| crystal | case | functional | remark | log10 θ_eq of the intact molecule at 250 °C, neglecting reactions |
|---|---|---|---|---|
| clean TiN(100) surface | tetrakis(dimethylamido)molybdenum adsorbed on a full inhibitor layer of aniline (bound by aniline → C6H6N* + ½ H2; 4.5 per nm²), in-plane cell area 1.78 nm², pressure of the gas 10 Pa | transition-state theory on rev-vdW-DF2//r2SCAN+rVV10 | not checked against measurements; its electronic state is in doubt; with estimated vibrations | -9.6 |
| clean (110) facet of Mo | bis(tert-butylimido)bis(dimethylamido)molybdenum adsorbed on a full inhibitor layer of butanal (bound by butanal → C4H7O* + ½ H2; 5.9 per nm²), less one molecule per cell,, in-plane cell area 1.54 nm², pressure of the gas 10 Pa | transition-state theory on optB88-vdW//r2SCAN+rVV10 | not checked against measurements; with estimated vibrations | -6.9 |